DFT results

* cubic TiS2 [Fd-3m]: PBE (remark: without LO-TO splitting) highest Γ-point phonon frequency 368 cm^-1
* ZrSiC2 [R3m]: PBEsol direction-averaged hole mass m_h (harmonic mean) 0.767 m₀
* Si [C2/m], +1.6% biaxial strain in the (001) plane, other dimensions held: PBE elastic strain energy 6.106 meV per atom, average in-plane stress (tensile positive) 2.787 GPa
* Ge4NH4I, 2D sheet: HSE06@PBE (remark: doubtful) VBM depth below vacuum 5.1 eV
* Co-Ru-Al compound Co2RuAl [Fm-3m]: PET-OMat-S (machine-learned potential) volume 12 Å3/atom
* delta-MgB2H8, +1% biaxial strain in the (100) plane, other dimensions held: PBEsol theoretical E_g (direct) 5.176 eV
* lanthanum yttriate [P3m1]: r2SCAN+rVV10 theoretical E_g (direct) 4.832 eV
* MgZnO2 (magnesium zinc oxide) [P3m1]: LDA volume 11 Å3/atom
* Ga2PAs [P3m1], on the lattice of Al2PAs: GW (G0W0 from LDA) theoretical E_g (direct) 1.176 eV; vs experiment: GaP0.5As0.5 (alloy, F-43m): smallest direct gap = 2.04 eV (polycrystal, 1e+17 carriers per cm³, 300 K, electroreflectance)
* zeta-diniobium pentoxide, -1.5% uniaxial strain along [100]: mBJ direction-averaged hole mass m_h (harmonic mean) 3.711 m₀
* Co2PtSi6 (cobalt platinum silicide) [Immm], -2.25% biaxial strain in the (100) plane, other dimensions held: PBEsol mean NN distance 2.283 angstrom, shortest Si nearest-neighbour distance 2.257 angstrom, maximum first-shell Si–neighbour separation r_max 2.928 angstrom
* AgGaSeTe [Cc], +2.4% biaxial strain in the (001) plane, other dimensions held: PBEsol elastic strain energy 10.38 meV per atom, average in-plane stress (tensile positive) 2.514 GPa